## gas-phase dissociative ionization e⁻ + AlMe(NMe2) → AlMe⁺ + NMe2 + 2 e⁻
CCSD(T)//ωB97X-D3(BJ) results
remark: not checked against measurements
reaction threshold energy from thermochemistry at 0 K: 10.25 eV

## ring-C6 adsorbed on Al-terminated Al3Ta(110), ring-C6: a ring of bare carbon atoms
rev-vdW-DF2 results
d(C_ads–Al_surf), shortest: 1.91 Å
d(C_ads–Ta_surf), shortest: 2.36 Å
C–C bond length in the adsorbate: 1.43 Å